First-principles data

formation of Nb(CH3)3Cl and CH3Cl from Nb(CH3)3Cl2 and CH3 via gas-phase abstraction by r2SCAN-D4//ωB97X-D3(BJ) (remark: the same calculation in ωB97M-V missed its lab check on activation energies; the saddle lies below the separated products) → activation enthalpy at 298 K (from separated reactants, doublet path) 45.6 kJ/mol
an N vacancy with added H near the interface of Al2SiO5 on GaN(0001), 0.8 Å into the GaN from interface 2, the N face, (000-1), of GaN against Al2SiO5 by HSE (remark: one site in one model; shallow levels aren't counted; the passivant doesn't stay bonded at the defect; includes a wider rearrangement of the stack; its depth differs with its charge) → stable charge with the Fermi level at the VBM of GaN 4 e, stable charge with the Fermi level at the CBM of GaN 0.00 e
hydroxylated monoclinic HfO2(-111) surface (2.3 terminal OH/nm², 2.3 bridging OH/nm²), surface Hf atom (bonded to 6 O, and to N of the adsorbate; 1.8 Å below the adsorbate-free surface's top heavy atom; one of 2 alike) beside the adsorbed product of the step O-H* + ZrCp(NMe2)3 → O-Zr(C5H5)(NMe2)2* + HNMe2, coverage 0.76 per nm² by PBEsol ΔSCF on r2SCAN+rVV10 geometries (remark: its lab check passed, but had no case like this; the product may have lower forms; less sure for a transition metal in a compound) → core-level Hf 4f7/2 binding-energy shift (relative to the substrate's own line) -0.01 eV
bare W(110), band of the W-O stretch of O bonded to Mo and W (mixed with the Mo-O stretch of O bonded to Mo and W; one mode per cell) at the reacting site after the step MoOCl4 → MoOCl3* + Cl*, 1.1 nm² cell by r2SCAN+rVV10 (remark: such values missed their lab check in r2SCAN+rVV10; the product may have lower forms) → harmonic wavenumber 633 cm-1
gas-phase insertion MoCp2Cl2 + SiCl2 → Mo(SiCl3)Cp2Cl by transition-state theory with Eckart tunneling on PW6B95-D3(BJ)//ωB97X-D3(BJ) (remark: the same calculation in ωB97M-V missed its lab check on rates; spin-contaminated; may be far slower at low pressure) → log10 of the rate constant in cm³ molecule⁻¹ s⁻¹ (100 °C, high-pressure limit) -15.2, log10 of the rate constant in cm³ molecule⁻¹ s⁻¹ (200 °C, high-pressure limit) -15.5, log10 of the rate constant in cm³ molecule⁻¹ s⁻¹ (300 °C, high-pressure limit) -15.6, log10 of the rate constant in cm³ molecule⁻¹ s⁻¹ (400 °C, high-pressure limit) -15.6
N2 O1 Si2, N knock-on, sinoite structure, axes c < b < a, bonded to 3 Si, 200-atom cell at 0 K, kicked about 3° off the line of one of its bonds, towards that neighbour, 3° from pointing at a bonded neighbour, 167° from the c axis, on a line that passes 0.1 Å from the Si atom 1.7 Å ahead, one trajectory after a recoil of 74 eV by r2SCAN molecular dynamics → distance of the struck atom from its site (at 2.48 fs) 0.74 Å, distance of the struck atom from its site (at 3.66 fs) 0.93 Å, distance of the struck atom from its site (at 5.24 fs) 0.89 Å, distance of the struck atom from its site (at 8.16 fs) 0.57 Å, distance of the struck atom from its site (at 11.78 fs) 0.34 Å, distance of the struck atom from its site (at 17.74 fs) 0.72 Å
otherwise H-terminated AlN(0001), reaction GeH4(g) + NH2* → NH(GeH3)* + H2(g) (exchange with a surface group; the two bonds swap partners) at a surface Al atom, H on three top atoms in four, a neighbouring Al bears H, 1.00 nm² cell by ωB97M-V//r2SCAN+rVV10 (remark: not checked against measurements; the surface rearranged as it relaxed) → adsorption energy before reaction (negative if bound) -0.88 eV, reaction energy (from the separated reactants to the separated products) 0.32 eV, reaction energy (from the separated reactants to the adsorbed products, before desorption) -0.07 eV, desorption energy of the gaseous product 0.39 eV
the gas-phase ion-pair formation e⁻ + P(NH2)(OtBu)2 → P(NH2)(OtBu)⁺ + OtBu⁻ + e⁻ by B2GP-PLYP-D3(BJ)//ωB97X-D3(BJ) (remark: not checked against measurements) → thermochemical threshold energy at 0 K 7.86 eV
O_i in a-In-Ga-Zn-O (In:Ga:Zn = 3:1:2), at a site where it rests at charge 0 as a peroxide ion, with O bonded to Zn at 1.99 Å, In at 2.29 Å, In at 2.36 Å, and O bonded to In at 2.15 Å, In at 2.48 Å, Fermi level at the conduction band minimum, against ½O2 by HISS (remark: a learned potential made the glass; not checked against measurements, and a related check on crystals missed; a single hole may be bound too weakly; one site in one model) → formation energy (charge -1) 0.20 eV
a bilayer of α-In2Se3-type In2S3 (fourfold side down) on α-In2Se3-type In2S3 (fourfold side up) in AcBbA BcCaB stacking, at -2% biaxial strain, sites lettered from the bottom, anions in capitals by DFT-LDA (remark: not checked against measurements; a layer's own planes slip at some shifts, so it may keep its form only by symmetry) → interlayer spacing between the facing atomic planes 2.867 Å, electrostatic potential step (vacuum above minus below) -1.9 mV, interlayer shear mode of rigid layers 14.5 cm-1, interlayer breathing mode of rigid layers 25.5 cm-1, mean electrostatic potential at the upper layer's atoms minus the lower's -4.2 mV
amorphous 3:1:1 indium-gallium-zinc oxide, In atom (bonded to 4 O and 1 H; to 5 O without the defect; 1.97 Å from the defect) at an O vacancy holding one H (charge -1; as H on metal; the missing O was bonded to 3 In and 1 Zn; nearest metals In at 2.0 Å, Zn at 2.2 Å, In at 2.3 Å, In at 2.3 Å and Ga at 3.0 Å) by r²SCAN (remark: such values missed their lab check, which had only other elements; a learned potential made the glass; it may ionize in a larger cell; metals trap two of the electrons, and in HSE06 such forms are almost never as stable as charge +1; includes a lasting rearrangement of the glass; the sign means little, as η is near 1) → quadrupole coupling C_Q of ¹¹⁵In 184 MHz, field-gradient asymmetry η 0.95
bare TiN(100), N atom (in C3H8N; bonded to 2 C, and to Ti of the surface) of the adsorbed product of the step Zr(NEtMe)4 → Zr(NEtMe)3* + NEtMe*, coverage 0.86 per nm² by r2SCAN ΔSCF on r2SCAN+rVV10 geometries (remark: its lab check passed, but had no case like this; the product may have lower forms; the hole is probably overscreened in this small cell) → core-level N 1s binding energy (from the Fermi level, calibrated to one measured line) 397.92 eV, core-level N 1s binding-energy shift (relative to the substrate's own line) 0.71 eV, final-state (screening) part of the N 1s shift (relative to the substrate's own line) 0.98 eV
gas-phase reaction TiH2Cl2 + H2 → TiH3Cl + HCl by collision-limit rate theory on PW6B95-D3(BJ)//ωB97X-D3(BJ) (remark: the same calculation in ωB97M-V missed its lab check on rates; no saddle was found, and the real rate may be far lower) → log10 of an upper bound on the rate constant in cm³ molecule⁻¹ s⁻¹ (100 °C, high-pressure limit) -36.3, log10 of an upper bound on the rate constant in cm³ molecule⁻¹ s⁻¹ (200 °C, high-pressure limit) -30.3, log10 of an upper bound on the rate constant in cm³ molecule⁻¹ s⁻¹ (300 °C, high-pressure limit) -26.5, log10 of an upper bound on the rate constant in cm³ molecule⁻¹ s⁻¹ (400 °C, high-pressure limit) -23.8
Ni/Ni(2 ML)/Ru(0001) (single adatom, pseudomorphic film) by GGA-PBEsol (remark: the added element's arrangement is assumed) → energy in the hcp hollow less that in the fcc hollow -0.096 eV
bare 2×2 adatom–rest-atom reconstructed (111) face of Si, Cl atom (bonded to Si of the surface) of reacted SiCl4 (split into Cl3Si (on Si) and Cl (on Si)), coverage 0.65 per nm² by r2SCAN ΔSCF on r2SCAN+rVV10 geometries (remark: not checked against measurements; the real surface's full reconstruction is left out; other products may be lower) → core-level Cl 2p3/2 binding-energy shift (relative to Cl bonded to Si in gaseous SiCl4) -3.02 eV, initial-state part of the Cl 2p3/2 shift (relative to Cl bonded to Si in gaseous SiCl4) -0.77 eV, final-state (screening) part of the Cl 2p3/2 shift (relative to Cl bonded to Si in gaseous SiCl4) -2.25 eV
In-Zn-O in the amorphous phase (In:Zn at. ratio 5:1), O atom (bonded to 4 In; 3.25 Å from the defect) at an O vacancy (charge 0; the missing O was bonded to 4 In; nearest metals In at 1.9 Å, In at 1.9 Å, In at 2.3 Å, In at 2.4 Å and In at 3.8 Å) by r²SCAN (remark: not checked against measurements; a learned potential made the glass; it may ionize in a larger cell; with the core hole its sign may differ) → initial-state O 1s binding-energy shift (relative to its element's mean in the defect-free film) 0.15 eV, initial-state O 1s binding-energy shift (relative to the same atom without the defect) 0.14 eV
initially bare GaAs(110), then modified (added Cl: 1.5 per nm²), recoil ejection of AsCl from the surface, kick along the outward normal to the group AsCl as a whole, which has 3 As-Ga bonds to the surface and whose As lies 1.99 Å below the highest atom, 1.35 nm² cell at 0 K by r2SCAN molecular dynamics (remark: not checked against measurements; the threshold for a recoil of one of its atoms alone could be quite different) → threshold recoil energy 6.03 eV, ratio of the threshold recoil energy to the frozen-atom removal energy 1.30
Ga1 N1, arsenic replacing nitrogen adjacent to calcium replacing gallium, charge 0, spin 1/2, about C3v symmetry, nucleus: N with 4 Ga at 1.94 to 1.97 Å, 3.18 Å from the atom with the most spin, mean of 3 alike by r2SCAN on HSE06 geometries (remark: in a test radical the isotropic part was over 25% off the all-electron value) → isotropic ¹⁴N hyperfine coupling a 9.27 MHz, axial ¹⁴N hyperfine coupling b (A∥ = a + 2b) 3.37 MHz
Al3 N4 Y1 in #8, gadolinium replacing aluminum, an ordered alloy, on the 2a site with 4 N neighbours at a mean 1.96 Å, with the pure elements as reservoirs by HSE (remark: the guest's 4f shell is frozen; not checked against measurements) → formation energy with Fermi level in mid gap -0.07 eV, most stable charge with Fermi level in mid gap 0.00 e, formation energy with Fermi level at valence band top (charge 0) -0.07 eV
4H-SiC, beryllium replacing silicon adjacent to titanium replacing silicon, 4H polytype, charge 0, spin 1, on the hexagonal site of Si and the quasi-cubic site of Si, about Cs symmetry, nucleus: C with 1 Be at 1.79 Å and 3 Si at 1.87 to 1.88 Å, 3.16 Å from the atom with the most spin by r2SCAN on HSE06 geometries → net spin on the atom (in its Voronoi cell) 0.078 electrons
Mo2C in Pbcn, Ga migration by the vacancy mechanism, on Mo's site, paired with a vacancy of Mo, axes a < c < b by PBEsol on r2SCAN geometries (remark: not checked against measurements; activation energies built on it missed their lab check) → migration barrier (within the (010) plane) 2.96 eV, upper bound on the migration barrier (in all three dimensions) 3.04 eV, top of the highest hop in which the guest moves (above the lowest guest-vacancy pair) 0.70 eV
amorphous 1:4:1 indium-gallium-zinc oxide, Ga atom (bonded to 4 O; to 5 O without the defect; 2.36 Å from the defect) at an O vacancy (charge +2; the missing O was bonded to 2 Ga and 1 Zn; nearest metals Ga at 2.1 Å, Ga at 2.4 Å, Ga at 2.8 Å, Ga at 3.0 Å and Zn at 3.2 Å) by LAK on r2SCAN geometries (remark: such values missed their lab check; a learned potential made the glass) → quadrupole coupling C_Q of ⁷¹Ga 21.5 MHz
clean Pt(111) surface, O atom (in CO; bonded to C) of the adsorbed product of the step CoCp(CO)2 → Co(C5H5)(CO)* + CO*, coverage 0.94 per nm² by RPBE ΔSCF on r2SCAN+rVV10 geometries (remark: its lab check passed, but had no case like this; not fully relaxed in its magnetic state; the product may have lower forms) → core-level O 1s binding energy (from the Fermi level, calibrated to one measured line) 531.02 eV
the reaction CH3CCHC(CH3)O* → CH3C(O)CHCCH2* + H* on Al/Ru-terminated RuAl(110) by harmonic transition-state theory on rev-vdW-DF2 (remark: this method missed its lab check on barriers) → log10 of the forward rate constant in s⁻¹ (200 °C) 10.9, log10 of the forward rate constant in s⁻¹ (300 °C) 11.3, log10 of the forward rate constant in s⁻¹ (400 °C) 11.5, log10 of the backward rate constant in s⁻¹ (300 °C, per site at unit coverages) 7.5
gaseous Ru(CO)4(py)⁺, doublet, cation of: tetracarbonyl(pyridine)ruthenium by ωB97X-D3(BJ) → largest C-Ru-N angle 168 degrees
NbN in P-6m2, C trapped at a vacancy of Nb, C next to 1 N, host N displaced off the lattice sites, including the vacancy's formation, C taken from CH4 with release of H2, removed Nb referred to the pure element by PBEsol on rescaled r2SCAN geometries (remark: not checked against measurements) → solution energy (without zero-point energy) 7.92 eV, solution energy (with zero-point energy from r2SCAN) 7.41 eV
gas-phase reaction AlH(CH3)2 + H2 → AlH2(CH3) + CH4 by transition-state theory with Eckart tunneling on ωB97M-V//ωB97X-D3(BJ) (remark: this method missed its lab check on rates) → log10 of the rate constant in cm³ molecule⁻¹ s⁻¹ (100 °C, high-pressure limit) -27.6, log10 of the rate constant in cm³ molecule⁻¹ s⁻¹ (200 °C, high-pressure limit) -24.5, log10 of the rate constant in cm³ molecule⁻¹ s⁻¹ (300 °C, high-pressure limit) -22.3, log10 of the rate constant in cm³ molecule⁻¹ s⁻¹ (400 °C, high-pressure limit) -20.8
a 6-atom Sb cluster on bare ZrN(100), lowest form found, unreacted with the surface by r2SCAN+rVV10 (remark: this method missed its lab check; the flat form isn't level) → binding energy per atom against isolated adatoms (positive if bound) -0.14 eV, binding energy per atom against free atoms (positive if bound) 3.34 eV, energy to split into adsorbed clusters of 4 and 2 atoms -0.05 eV, energy to split into adsorbed clusters of 3 and 3 atoms 0.40 eV
the aqueous cleavage of the Si-Cl bond of Si(SiH3)3-Cl (a cluster model of silicon after a halogen's etch) by acid hydrolysis with H3O⁺, 2 further explicit waters, etchant at 1 mol/L, associative path by ωB97M-V/SMD//B3LYP-D4 (remark: this method missed its lab check; rough, as its top isn't a saddle; probably too high, as the hydronium must stay beside the bond) → gas-phase electronic part of the Gibbs energy barrier at 25 °C 97.6 kJ/mol, continuum solvation part of the Gibbs energy barrier at 25 °C -60.6 kJ/mol, zero-point part of the Gibbs energy barrier at 25 °C -3.2 kJ/mol, thermal enthalpy part of the Gibbs energy barrier at 25 °C -0.3 kJ/mol, entropic (-TΔS) part of the Gibbs energy barrier at 25 °C 49.6 kJ/mol
Si vacancy plus 2 H atoms near the interface of Si4O5N2 on an Si(001) substrate, 1.0 Å into the Si from interface 1 by HSE (remark: one site in one model; includes a wider rearrangement of the stack; not checked against measurements) → passivation reaction energy (negative if exothermic) exchanging atoms with H2 molecules (Fermi level at mid-gap of Si) -1.89 eV
bixbyite Y2O3, nickel replacing yttrium, on the Y site with 6 O neighbours at a mean 2.28 Å, net spin 0 μB at charge +1 and 1 μB at charge 0 by DD-r2SCAN + one-dimensional multiphonon theory with HSE06 coupling (remark: the host also self-traps holes; from an extrapolated curve; such values missed their lab check badly, and real capture can be far faster) → direct multiphonon capture cross-section at 300 K (hole capture at charge 0) 1.5e-16 cm²
reaction HfCpCl* → HfCl* + (Cp)* on Hf/N-terminated HfN(100) by RPBE//rev-vdW-DF2 (remark: this method puts whole depositions too far uphill) → reaction energy (each species adsorbed separately) 1.43 eV